Calculated properties

Crystal; System; Theory; Remark; Result
hydroxylated α-Al2O3(0001) termination with 15.3 μ-OH/nm²; "surface O atom (bonded to 2 H and 2 Al; donating an H bond to Cl, donating 2 H bonds to O; level with the adsorbate-free surface's top heavy atom) beside reacted HCl (split into Cl (with no bond to the surface) and H (on O)), surface coverage 0.73 nm⁻²"; r2SCAN ΔSCF on r2SCAN+rVV10 geometries; "its lab check passed, but had no case like this; other products may be lower"; "oxygen 1s ionisation energy referred to the adsorbate-free surface's vacuum level after calibration against a single measured line 537.36 eV; ΔBE(O 1s) vs. the substrate peak 3.12 eV; initial-state component of the O 1s binding energy shift with respect to the substrate line 2.43 eV; relaxation contribution to the O 1s chemical shift with respect to the substrate peak 0.69 eV"
hydroxylated (-111) surface of monoclinic HfO2 with 2.3 terminal and 2.3 bridging OH groups per nm²; "surface O atom (bonded to 2 H and Hf; donating an H bond to O; 0.4 Å above the adsorbate-free surface's top heavy atom) beside reacted tBuCOOH (split into C5H9O2 (on Hf) and H (on O)), surface coverage 0.76 nm⁻²"; HSE06 ΔSCF on r2SCAN+rVV10 geometries; "its lab check passed, but had no case like this; other products may be lower"; "oxygen 1s ionisation energy referred to the adsorbate-free surface's vacuum level after calibration against a single measured line 538.50 eV; ΔBE(O 1s) vs. the substrate peak 3.30 eV"
O/TiN(111) (1 ML in bulk-continuation N sites, 1/3 of the O present as OH); "surface O atom (bonded to 3 Ti, and to Ga of the adsorbate; level with the adsorbate-free surface's top heavy atom) beside intact adsorbed GaEt3, surface coverage 1.08 nm⁻²"; RPBE ΔSCF on r2SCAN+rVV10 geometries; "its lab check passed, but had no case like this; an idealized termination"; binding energy Eb of the oxygen 1s level with respect to the Fermi energy after calibration to one experimental line 530.44 eV
1 ML H(fcc)/Ru(0001); "O atom (in H2O2; bonded to H and O, and to Ru of the surface) of reacted O3 (split into H2O2 (with H2 from the slab, on Ru) and O (on Ru)), surface coverage 0.99 nm⁻²"; PBEsol ΔSCF on r2SCAN+rVV10 geometries; other products may be lower; binding energy Eb of the oxygen 1s level with respect to the Fermi energy after calibration to one experimental line 532.92 eV
(0001) surface of α-quartz (SiO2) with 9.7 geminal silanol groups per nm²; "surface O atom (bonded to H and Si, and to Al of the adsorbate; donating an H bond to O; level with the adsorbate-free surface's top heavy atom) beside intact adsorbed AlMe2(OiPr), surface coverage 0.70 nm⁻²"; HSE06 ΔSCF on r2SCAN+rVV10 geometries; its lab check passed, but had no case like this; "oxygen 1s ionisation energy referred to the adsorbate-free surface's vacuum level after calibration against a single measured line 538.98 eV; ΔBE(O 1s) vs. the substrate peak 1.00 eV"
4H-SiC(0001) surface with one OH bonded to each topmost Si atom; "surface O atom (bonded to H and Si, and to Zr of the adsorbate; donating an H bond to O; level with the adsorbate-free surface's top heavy atom; one of 2 alike) beside reacted Zr(NMe2)4 (turned into C8H26N4Zr (with H2 from the slab, on O)), surface coverage 1.02 nm⁻²"; PBEsol ΔSCF on r2SCAN+rVV10 geometries; "its lab check passed, but had no case like this; an idealized termination; other products may be lower"; oxygen 1s ionisation energy referred to the adsorbate-free surface's vacuum level after calibration against a single measured line 536.92 eV
clean AlN(10-10); "O atom (in CH3O; bonded to C, and to Al of the surface) of reacted MeOH (split into CH3O (on Al) and H (on N)), surface coverage 1.08 nm⁻²"; HSE06 ΔSCF on r2SCAN+rVV10 geometries; "its lab check passed, but had no case like this; other products may be lower"; oxygen 1s ionisation energy referred to the adsorbate-free surface's vacuum level after calibration against a single measured line 535.36 eV
bare amorphous InGaZnO4; "surface O atom (bonded to Ga, Zn and In; 2.0 Å below the surface's top heavy atom)"; PBEsol ΔSCF on r2SCAN+rVV10 geometries; "its lab check passed, but had no case like this; one small patch, and a learned potential made the glass"; "O 1s XPS binding energy on the vacuum scale with single-line experimental calibration 536.16 eV; ΔBE(O 1s) vs. the substrate peak 0.08 eV"
clean MgO(100); "surface O atom (bonded to 5 Mg, and to Si of the adsorbate; 0.2 Å above the adsorbate-free surface's top heavy atom) beside intact adsorbed SiF4, surface coverage 0.71 nm⁻²"; HSE06 ΔSCF on r2SCAN+rVV10 geometries; its lab check passed, but had no case like this; "oxygen 1s ionisation energy referred to the adsorbate-free surface's vacuum level after calibration against a single measured line 536.20 eV; ΔBE(O 1s) vs. the substrate peak 2.51 eV"
fluorinated hexagonal La2O3(0001), with 15.0 F per nm²; "surface O atom (bonded to 4 La; 2.3 Å below the surface's top heavy atom)"; r2SCAN ΔSCF on r2SCAN+rVV10 geometries; "its lab check passed, but had no case like this; one of several forms of this termination; the surface is metastable, as it has a lower form; a little less sure, as it converged slowly"; O 1s XPS binding energy on the vacuum scale with single-line experimental calibration 534.58 eV
O-covered Mo(110) (0.50 ML, threefold sites, 2×1); "surface O atom (bonded to H and 3 Mo; donating an H bond to O; 0.2 Å above the adsorbate-free surface's top heavy atom) beside reacted MeSO3H (split into CH3O3S (on Mo) and H (on O)), surface coverage 0.89 nm⁻²"; r2SCAN ΔSCF on r2SCAN+rVV10 geometries; "its lab check passed, but had no case like this; other products may be lower"; binding energy Eb of the oxygen 1s level with respect to the Fermi energy after calibration to one experimental line 532.15 eV
hydroxylated wurtzite ZnO(0001) surface with 5.6 OH per nm² in bridge sites; "surface O atom (bonded to 2 H and Zn; donating 2 H bonds to O; 0.6 Å above the adsorbate-free surface's top heavy atom) beside reacted EtOH (split into C2H5O (on Zn) and H (on O)), surface coverage 0.92 nm⁻²"; r2SCAN ΔSCF on r2SCAN+rVV10 geometries; "the slab has an unscreened polarization field; the slab's own field lowers the top's lines by roughly 0.2 eV against the substrate's; other products may be lower"; "oxygen 1s ionisation energy referred to the adsorbate-free surface's vacuum level after calibration against a single measured line 535.46 eV; ΔBE(O 1s) vs. the substrate peak 2.18 eV; initial-state component of the O 1s binding energy shift with respect to the substrate line 0.55 eV"
Si(100)-(2×1), with one Cl on each dimer atom; "O atom (in C3H6O; bonded to C, and to Si of the surface) of reacted acetone (inserted into a surface Si-Si bond), coverage 0.85 per nm²"; PBEsol ΔSCF on r2SCAN+rVV10 geometries; other products may be lower; oxygen 1s ionisation energy referred to the adsorbate-free surface's vacuum level after calibration against a single measured line 537.16 eV
surface-hydroxylated bixbyite-structured Y2O3(111) bearing 3.1 bridge-bonded OH per nm²; "surface O atom (bonded to H and 3 Y; 0.1 Å below the surface's top heavy atom; one of 3 alike)"; r2SCAN ΔSCF on r2SCAN+rVV10 geometries; its lab check passed, but had no case like this; "O 1s XPS binding energy on the vacuum scale with single-line experimental calibration 535.96 eV; ΔBE(O 1s) vs. the substrate peak 3.07 eV; initial-state component of the O 1s binding energy shift with respect to the substrate line 1.69 eV; relaxation contribution to the O 1s chemical shift with respect to the substrate peak 1.38 eV"
amorphous Ta2O5 surface with OH at an areal density of 4.7 nm⁻²; "surface O atom (bonded to 2 Ta, and to Ti of the adsorbate; 1.7 Å below the adsorbate-free surface's top heavy atom) beside the adsorbed product of the step O-H* + Ti(NMe2)4 → O-Ti(NMe2)3* + HNMe2, surface coverage 0.79 nm⁻²"; r2SCAN ΔSCF on r2SCAN+rVV10 geometries; "its lab check passed, but had no case like this; one small patch, and a learned potential made the glass; the surface is metastable, as it has a lower form; the product may have lower forms"; "oxygen 1s ionisation energy referred to the adsorbate-free surface's vacuum level after calibration against a single measured line 535.04 eV; ΔBE(O 1s) vs. the substrate peak -0.19 eV; initial-state component of the O 1s binding energy shift with respect to the substrate line -0.19 eV; relaxation contribution to the O 1s chemical shift with respect to the substrate peak 0.00 eV"
monoclinic HfO2(010) slab contacted on both sides by TiN(001), with a surplus of 3.7 O atoms nm⁻²; "added O atom (bonded to 5 Ti at 2.05 to 2.29 Å; 2.3 Å into the electrode from the electrode's outer plane) at interstitial O (2.3 Å into the electrode from the electrode's outer plane) in a stack"; LAK ΔSCF on r2SCAN geometries; "atoms' shifts narrowly missed their lab check; one small model of the interface; includes a wider rearrangement of the stack; atoms move off their sites"; binding energy of the oxygen 1s core level from the Fermi energy, calibrated using one experimental line 530.66 eV